At the HSE12s level, AlW₂ (space group I4/mcm) shows a volume of 15 Å³/atom.